DFT results

PET-OMat-S (machine-learned potential) run on Al1 Cu1 Zr1 (P-62m, no. 189) finished: ΔHf = -0.42 eV per atom